Computed values

r2SCAN predicts that PtPdMn (No. 47) has an E_form of -0.53 eV atom⁻¹.
r2SCAN gives ZnBe₁₂Ba (No. 226) a density of 3.28 g/cc, a crystal binding energy relative to isolated atoms of 3.41 eV atom⁻¹ and a total density of states (TDOS) at E_F of 0.124 per eV per atom.
r²SCAN+rVV10 gives Bi2RuO7 (P-1) a site magnetic moment (max.) of 0.63 Bohr magnetons, a magnetisation μ_0M of 0.00 T and a ferromagnetic stabilization energy relative to the lowest competing magnetic order of -85 meV per magnetic atom.
r²SCAN+rVV10 predicts that FeAlSb (P3m1) has a volume per atom of 20.8 Å³ per atom.
r2SCAN gives BeMn₆Nb₆Si₄B (No. 189) a modulus of rigidity (G) of 120 GPa and a modulus of elasticity of 285 GPa.
r²SCAN+rVV10 gives Ni4Bi2S (P21) an E_form of -0.04 eV atom⁻¹.
r²SCAN+U+rVV10 gives SnCoF₇ (No. 52) a net magnetization of 0.00 μ_B/atom.
r2SCAN gives Al₂Co₁₃Y₃ (No. 65) a volume per atom of 14.3 Å³ per atom.